Calculated properties

Formula	Space group	Functional	Result
YAlF6	Fm-3m	r2SCAN	calculated least direct gap 8.17 eV
Tl3ScF6	R-3c	HSE06	calculated least direct gap 5.33 eV
SiB₃O₆	P6̄, no. 174	HSE06	calculated least direct gap 7.79 eV
cesium silver gallium bromide (Cs₂AgGaBr₆)	R3̄m, no. 166	HSE06	calculated least direct gap 1.82 eV
potassium lithium titanium sulfide (K₂Li₂TiS₄)	P4₂/mcm, no. 132	HSEsol	calculated least direct gap 3.23 eV; density 2.11 g/cm³; energy above competing phases 4 meV/atom
IrSeBr	C2/m, no. 12	HSE06	calculated least direct gap 1.79 eV
SbTeO₅F	Imma, no. 74	r2SCAN	calculated least direct gap 1.65 eV
lead gallium chloride (Pb₂GaCl₇)	Pmn2₁, no. 31	HSE06	calculated least direct gap 4.90 eV
KFeSc2S5	P3m1	r2SCAN	calculated least direct gap 0.67 eV
Hg₂GeO₄	Fddd, no. 70	r2SCAN+U	calculated least direct gap 1.58 eV
Al(CO₃)(OH)·H₂O	Cc, no. 9	HSE06	calculated least direct gap 6.95 eV; density 2.27 g/cm³; energy above competing phases 25 meV/atom
MgPtO3	R3c	vdW-DF-cx	calculated least direct gap 1.31 eV